{"compound": "monoclinic hafnium oxide", "system": "nearest-neighbor Si_Hf–Si_Hf pair, spin magnetic moments of 0 and 1 μB in charge states -2 and -3, respectively, metastable in charge state -2", "method": "DD-r²SCAN", "remark": "a lower electronic state was found; one charge is never the lowest (negative U); the pair isn't bound at some charges; other motions may carry the capture; one vibration describes it poorly; the host also self-traps holes; from an extrapolated curve; such barriers missed their lab check, and real ones can be far lower", "Eb (Marcus), hole capture, q = -3 [eV]": 0.98}
{"compound": "antipolar o-ZrO2 (Pbca) with 6.25% of cation sites occupied by La and 6.25% by Ta", "system": "coherent with the (001) plane of the polar phase at -2% biaxial strain, in its own most stable orientation, one SQS supercell (Zr28La2Ta2O64)", "method": "DFT (LDA)", "remark": "not checked against measurements", "total energy relative to the ferroelectric orthorhombic (Pca2_1) film [meV per formula unit]": -42.7}
{"compound": "stibnite Sb2S3", "space_group": "Pnma", "system": "interstitial Mo", "method": "r²SCAN+rVV10", "remark": "this charge state isn't settled", "Bader charge of the Mo atom in charge state +6 [e]": 1.58, "Bader charge of the Mo atom in charge state +4 [e]": 1.44, "Bader charge of the Mo atom in charge state +3 [e]": 1.31, "Bader charge of the Mo atom in charge state -1 [e]": 1.01, "Bader charge of the Mo atom in charge state -2 [e]": 0.91, "Bader charge of the Mo atom in charge state -3 [e]": 0.76}
{"compound": "wurtzite GaN with Be on 12.5% of the cation sites and Ge on 12.5% of the cation sites", "system": "stress-free, one quasi-random Ga36Be6Ge6N48 cell, uniform polarization reversal through the layered hexagonal structure", "method": "DFT (r2SCAN)", "remark": "the same calculation in r2SCAN+rVV10 missed its lab check; real films switch at far lower fields", "theoretical intrinsic coercivity from the steepest slope of the polarization-reversal path, forward [MV/cm]": 36.8, "intrinsic coercive field from the maximum slope of the switching path, backward [MV/cm]": 37.3}
{"compound": "amorphous oxide of In and Zn in the atomic ratio 1:5", "system": "O atom (bonded to 4 Zn at 1.93 to 2.49 Å), defect-free, melt-quenched sample 3", "method": "LAK on r²SCAN geometries", "remark": "such values missed their lab check; a learned potential made the glass", "¹⁷O quadrupolar coupling constant C_Q [MHz]": 3.33}
{"compound": "gaseous Ir(Me-amd)(cod)", "system": "name: (1,5-cyclooctadiene)(N,N'-dimethylacetamidinato)iridium", "method": "G0W0@ωB97X-D3(BJ)//ωB97X-D3(BJ)", "remark": "not checked against measurements", "binding energy of the occupied level numbered 1 from the HOMO, degenerate sets counted once [eV]": 6.8, "binding energy of the occupied level numbered 2 from the HOMO, degenerate sets counted once [eV]": 7.1, "binding energy of the occupied level numbered 3 from the HOMO, degenerate sets counted once [eV]": 7.4, "binding energy of the occupied level numbered 4 from the HOMO, degenerate sets counted once [eV]": 8.0, "binding energy of the occupied level numbered 5 from the HOMO, degenerate sets counted once [eV]": 8.8, "binding energy of the occupied level numbered 6 from the HOMO, degenerate sets counted once [eV]": 9.1}
{"compound": "amorphous indium gallium zinc oxide with an atomic ratio of In:Ga:Zn = 1:4:1", "system": "O atom (of a hydroxyl; neighbours Zn at 1.90 Å (which has 4 O), Zn at 1.95 Å (4 O), Ga at 2.26 Å (5 O); H at 1.005 Å; 1.01 Å from the defect) at interstitial H (charge +1; as a hydroxyl; nearest metals Ga at 2.3 Å, Zn at 2.4 Å, Zn at 2.4 Å, Ga at 2.7 Å and Ga at 3.0 Å)", "method": "LAK with a full core hole on r²SCAN geometries", "remark": "such values missed their lab check; a learned potential made the glass", "chemical shift of the O K absorption edge onset vs. the same atom with the defect absent [eV]": 1.42, "shift in the center of gravity of the O K-edge absorption relative to the same atom without the defect [eV]": 0.76}
{"compound": "(-111) surface of monoclinic ZrO2, originally clean, then F-substituted (O replaced by 2 F, 10.5 per nm²)", "system": "recoil ejection of ZrF from the surface, outward-normal kick to the whole ZrF group incl. shared ligands, 3 Zr-O, 4 Zr-F and 1 F-Zr bonds to the surface, Zr 4.33 Å below the highest atom, 1.33 nm² cell, 0 K, one trajectory, 19.78 eV recoil, departing fragment = kicked atoms plus ligands that stayed on them, minus any that broke away", "method": "r²SCAN molecular dynamics", "remark": "may be off, as the trajectory didn't conserve energy well", "rise of the departing fragment at a time of 278.82 fs [Å]": 6.51}